Calculations on Cr replacing Fe (Cr$_{Fe}$) in tetragonal iron indium sulfide (I4$_1$/amd, tetragonal) (substituted fraction x = 1/4) with PBE yield a lattice constant a of 7.556 Å, a lattice constant c of 10.71 Å, a mean distance from the doped site to its 4 nearest neighbours of 2.388 Å and a change in volume per atom of 0.700 %.

With PBE, we obtain for N replacing O (N$_{O}$) in orthorhombic zirconium dioxide (Ccce, orthorhombic) (25% N doping, -3.6% biaxial strain in the (110) plane) a lattice constant a of 4.939 Å, a lattice constant b of 5.330 Å, a lattice constant c of 5.090 Å, a mean distance from the doped site to its 10 nearest neighbours of 2.437 Å and a change in volume per atom of 2.562 %.

Calculations on F replacing O (F$_{O}$) (site 4 of 4) in monoclinic HZO (Pc, monoclinic) (x_F = 12.5%) with PBE (remark: doubtful) yield a lattice constant a of 5.259 Å.

Calculations on Si replacing Al (Si$_{Al}$) (4-fold site) in tetragonal Al$_4$Ba (I4/mmm, tetragonal) (x_Si = 3.12%) with PBEsol yield a lattice constant a of 4.521 Å, a lattice constant c of 11.17 Å, a mean distance from the doped site to its 4 nearest neighbours of 2.631 Å and a change in volume per atom of -0.394 %.